DFT results

With DFT-r2SCAN, we obtain for Ga substituting for Si in CsCl-type RuSi (Pm-3m) (1 in 16) a lattice parameter a of 2.920 Å, an average nearest-neighbor distance at the 8-coordinate dopant site of 2.569 Å and a lattice volume change on a per-atom basis of 0.350 %.